First-principles data

Nb2Te3(100) surface (space group C2/m, monoclinic), film thickness 6.2 Å | optB88-vdW | work function Φ: 4.65 eV
Y5PtZn4(110) surface (space group P4/mmm, tetragonal), film thickness 10.0 Å | DFT (LDA) | work function Φ: 2.92 eV
CoAuSn4, (10-10) thin film, slab thickness ca. 8 Å, Miller indices {211} in the underlying cubic lattice, In substitution at the outermost Sn positions | DFT-HSE06 (remark: doubtful: a label or description may not fit the structure that was computed) | work function Φ: 4.27 eV
La3Ti2N6 (space group I4/mmm), (101) surface, 3.9 Å film | HISS | work function Φ: 4.58 eV
Ti3Ni2 (space group P4/mmm), (110) surface, 6.3 Å film | AM05 | work function Φ: 3.40 eV
MoRu7(11-20) surface (space group P-6m2, hexagonal), film thickness 5.4 Å | DFT-r2SCAN | work function Φ: 4.44 eV
NbRu3, (0001) film, about 9 Å thick, with Co for the outermost Ru | DFT-r2SCAN (remark: doubtful) | work function Φ: 4.49 eV
Au2Sb(0001) surface (space group P63/mmc, hexagonal), film thickness 8.6 Å | rVV10 | work function Φ: 4.86 eV
TiAu2(101) surface (space group I4/mmm, tetragonal), film thickness 15.8 Å | HISS (remark: doubtful) | work function Φ: 4.81 eV
Pt6Cu5As(001) surface (space group Immm, orthorhombic), film thickness 5.9 Å | DFT-PBEsol | work function Φ: 5.27 eV
SrIrIn2Ga2(001) surface (space group Pmma, orthorhombic), film thickness 14.5 Å | DFT-r2SCAN | work function Φ: 3.08 eV
YScPt2(110) surface (space group Fm-3m, cubic), film thickness 4.8 Å | DFT-PBEsol | work function Φ: 3.16 eV
NbW2S5Te, neutral W vacancy (next to 4 S and 2 Te) in a sheet, 27-atom cell | HISS+SOC (remark: doubtful) | work function Φ: 5.46 eV
B20 NiSi(001) surface (space group P213, cubic), film thickness 4.5 Å | DFT-r2SCAN | work function Φ: 4.80 eV [experiment: NiSi (Pnma): work function 4.84 eV]
V2W, (10-10) film, about 11 Å thick ({211} on the underlying cubic axes), with Cr for the outermost V | DFT-PBEsol | work function Φ: 4.37 eV
Rh2ZnSn4(10-11) surface (space group R-3m, rhombohedral), film thickness 7.4 Å | DFT-PBEsol | work function Φ: 4.37 eV
Hf2GaC (space group R-3m), (11-20) surface, 8.1 Å film | DFT-HSE06 | work function Φ: 3.26 eV
Pd4AgSn (space group C2/m), (100) surface, 4.2 Å film | DFT-PBEsol | work function Φ: 4.66 eV
BaB6(110) surface (space group Pm-3m, cubic), film thickness 15.0 Å | DFT-r2SCAN | work function Φ: 4.58 eV [experiment: BaB6 (Pm-3m): work function 3.45 eV (Richardson constant 16 A/cm2K2)]
SrAu2Ga2Sn(11-20) surface (space group P-3m1, trigonal), film thickness 9.0 Å | DFT-PBEsol | work function Φ: 3.84 eV
NiCu3(001) surface (space group Pmmn, orthorhombic), film thickness 4.3 Å | DFT-r2SCAN | work function Φ: 4.82 eV
Mg4Cu5Zn(110) surface (space group P4/mmm, tetragonal), film thickness 6.5 Å | HSEsol | work function Φ: 4.08 eV
BaRhPdSb2(100) surface (space group P4/nmm, tetragonal), film thickness 9.4 Å | HISS | work function Φ: 4.01 eV
Ni3Sn(001) surface (space group Pmmn, orthorhombic), film thickness 13.5 Å | DFT-r2SCAN | work function Φ: 4.72 eV
TaPt2S2Se4 (space group Cm, monoclinic), two-dimensional crystal, 1L nanosheet | HISS (remark: doubtful) | work function Φ: 4.87 eV
Ti2AlO5(001) surface (space group Cmcm, orthorhombic), film thickness 19.3 Å | DFT-PBEsol | work function Φ: 3.05 eV
HgSbAs(11-20) surface (space group P3m1, trigonal), film thickness 21.8 Å | DFT-r2SCAN | work function Φ: 4.27 eV
Mg5Cu(10-10) surface (space group P-62m, hexagonal), film thickness 9.2 Å | rVV10 | work function Φ: 3.63 eV
MnFeSi(10-10) surface (space group P-62m, hexagonal), film thickness 10.9 Å | DFT-HSE06 (remark: doubtful) | work function Φ: 4.31 eV
NbRh(001) surface (space group P2/m, monoclinic), film thickness 4.5 Å | DFT-HSE06 | work function Φ: 4.49 eV
Zr3NbC2N2(11-20) surface (space group P-6m2, hexagonal), film thickness 7.9 Å | DFT-r2SCAN | work function Φ: 3.65 eV
CrTiZrN3 (space group I4mm), (110) surface, 4.3 Å film | HSE12 (remark: doubtful: this k-mesh is coarse for a metal) | work function Φ: 2.60 eV